DFT results

DFT (r2SCAN) predicts that NiAs-type chromium monotelluride has a mass density of 6.28 g cm⁻³, an atomisation energy per atom of 3.25 eV atom⁻¹ and a DOS at the Fermi level of 0.38 per eV per atom.
r2SCAN+U gives NiTcF6 (P21/c) a mass density of 4.38 g cm⁻³ and a formation energy ΔE$_{cp}$ relative to the most competing phases of 6 meV atom⁻¹.
DFT (r2SCAN) predicts that TiNb2WC4 (P3m1) has a mass density of 9.05 g cm⁻³, a formation energy ΔE$_{cp}$ relative to the most competing phases of 54 meV atom⁻¹, an atomisation energy per atom of 7.57 eV atom⁻¹ and a DOS at the Fermi level of 0.19 per eV per atom.
r2SCAN+rVV10 predicts that orthorhombic EuGa$_2$O$_4$ (#20) has a mass density of 5.81 g cm⁻³, a formation energy ΔE$_{cp}$ relative to the most competing phases of 78 meV atom⁻¹, an atomisation energy per atom of 5.23 eV atom⁻¹ and a DOS at the Fermi level of 0.35 per eV per atom.
DFT-PBE predicts that CsNbCl3 (P63/mmc) has a mass density of 3.46 g cm⁻³ and an atomisation energy per atom of 3.70 eV atom⁻¹.
r2SCAN+U predicts that tetragonal CsV$_2$O$_5$ (#85) has a mass density of 3.20 g cm⁻³. Experimentally, CsV2O5 (monoclinic, P21/c) has a density of 3.87 g/cm³.
DFT (r2SCAN) predicts that Sr3LuTa7O22 (P312) has a mass density of 7.97 g cm⁻³, a formation energy ΔE$_{cp}$ relative to the most competing phases of 53 meV atom⁻¹ and an atomisation energy per atom of 7.16 eV atom⁻¹.
r2SCAN+rVV10 predicts that Cs3SbS4 (Cmc21) has a mass density of 3.70 g cm⁻³, a formation energy ΔE$_{cp}$ relative to the most competing phases of 33 meV atom⁻¹ and an atomisation energy per atom of 3.28 eV atom⁻¹.
DFT (r2SCAN) gives orthorhombic KCu$_2$TaS$_4$ (#40) a mass density of 4.17 g cm⁻³, a formation energy ΔE$_{cp}$ relative to the most competing phases of -6 meV atom⁻¹ and an atomisation energy per atom of 4.56 eV atom⁻¹.
r2SCAN+U predicts that monoclinic CuMnF$_4$ (#13) has a mass density of 4.44 g cm⁻³ and a formation energy ΔE$_{cp}$ relative to the most competing phases of 22 meV atom⁻¹.
r2SCAN+rVV10 gives monoclinic Be$_2$I$_3$Cl (#5) a mass density of 4.02 g cm⁻³, a formation energy ΔE$_{cp}$ relative to the most competing phases of 34 meV atom⁻¹ and an atomisation energy per atom of 3.12 eV atom⁻¹.
DFT (r2SCAN) predicts that cubic Ca$_6$BiO$_8$ (#225) has a mass density of 4.29 g cm⁻³, a formation energy ΔE$_{cp}$ relative to the most competing phases of 49 meV atom⁻¹, an atomisation energy per atom of 5.27 eV atom⁻¹ and a DOS at the Fermi level of 0.21 per eV per atom.